Calculated properties

r2SCAN+U gives Na4MnO4 in P-1 an other spins edge below the valence band top of 1.78 eV and an other spins edge above the conduction band bottom of 1.09 eV. r2SCAN+U gives SnVO4 in Cmmm an other spins edge below the valence band top of 0.74 eV and an other spins edge above the conduction band bottom of 0.82 eV. r2SCAN+U gives NpV2PoO8 in Cm an other spins edge below the valence band top of 3.10 eV and an other spins edge above the conduction band bottom of 0.23 eV. r2SCAN+U predicts that RbUPuO6 in C2/m has an other spins edge below the valence band top of 0.62 eV and an other spins edge above the conduction band bottom of 0.55 eV. r2SCAN+U predicts that Cs2NaNpF6 in Fm-3m has an other spins edge below the valence band top of 5.01 eV and an other spins edge above the conduction band bottom of 0.14 eV. r²SCAN predicts that SrOs2F11 in I4/mcm has an other spins edge below the valence band top of 1.06 eV and an other spins edge above the conduction band bottom of 1.79 eV. r2SCAN+U gives KCeCu2F8 in I422 an other spins edge below the valence band top of 2.12 eV and an other spins edge above the conduction band bottom of 2.47 eV. r2SCAN+rVV10 predicts that C6H8FeN8O2S2 in C2/c has an other spins edge below the valence band top of 1.39 eV and an other spins edge above the conduction band bottom of 0.53 eV. r2SCAN+rVV10 gives C28H22CuF12N8OP2 in C2 an other spins edge below the valence band top of 0.70 eV and an other spins edge above the conduction band bottom of 0.41 eV. r2SCAN+U+rVV10 gives KCoRhCl6 in C2 an other spins edge below the valence band top of 0.04 eV and an other spins edge above the conduction band bottom of 0.01 eV. r2SCAN+U predicts that CeTiO3Cl in C2/m has an other spins edge below the valence band top of 2.87 eV and an other spins edge above the conduction band bottom of 0.03 eV. r2SCAN+rVV10 gives NaTlPaCl6 in P-31c an other spins edge below the valence band top of 2.16 eV and an other spins edge above the conduction band bottom of 0.35 eV. r2SCAN+rVV10 gives CrSeBr in Pmmn an other spins edge below the valence band top of 0.09 eV and an other spins edge above the conduction band bottom of 1.43 eV. r2SCAN+rVV10 predicts that Tl2Cr2TeSe6 in C2/m has an other spins edge below the valence band top of 0.45 eV and an other spins edge above the conduction band bottom of 0.30 eV. r2SCAN+rVV10 predicts that Fr2NbIBr5 in I4mm has an other spins edge below the valence band top of 1.34 eV and an other spins edge above the conduction band bottom of 0.45 eV. r2SCAN+U gives MgVP2O7 in P-1 an other spins edge below the valence band top of 3.19 eV and an other spins edge above the conduction band bottom of 0.20 eV. r2SCAN+U gives Li3MgNi3O8 in P1 an other spins edge below the valence band top of 0.46 eV and an other spins edge above the conduction band bottom of 0.31 eV. r²SCAN gives Ag2Cr2VS6 in C2/m an other spins edge below the valence band top of 0.02 eV and an other spins edge above the conduction band bottom of 0.54 eV. r²SCAN predicts that Eu2YbNbO6 in P2_1/c has an other spins edge below the valence band top of 1.19 eV and an other spins edge above the conduction band bottom of 0.67 eV. r²SCAN predicts that MgOsF6 in R-3 has an other spins edge below the valence band top of 0.63 eV and an other spins edge above the conduction band bottom of 2.16 eV. r²SCAN gives Cs4AmO4 in C2/m an other spins edge below the valence band top of 1.84 eV and an other spins edge above the conduction band bottom of 0.45 eV. r2SCAN+U predicts that Ba7Fe7F34 in C2/m has an other spins edge below the valence band top of 1.71 eV and an other spins edge above the conduction band bottom of 0.10 eV. r²SCAN gives CeCuOTe in P21/m an other spins edge below the valence band top of 0.54 eV and an other spins edge above the conduction band bottom of 0.47 eV. r2SCAN+U predicts that Cd(VO)2(PO4)2 in P2_1/c has an other spins edge below the valence band top of 1.51 eV and an other spins edge above the conduction band bottom of 0.74 eV.